## GeSi₃ [P3m1], neutral vacancy on the Si sublattice (site 7 of 9), silicon-rich, 36 atoms/cell
PET-OMat-S (machine-learned potential) results
formation energy: 3.33 eV

## MnP-type PdSi, Ga-on-Si substitution, x_Ga = 25%
r²SCAN+rVV10 results
density of states within about 0.4 eV of the Fermi level: 0.228 states/eV per atom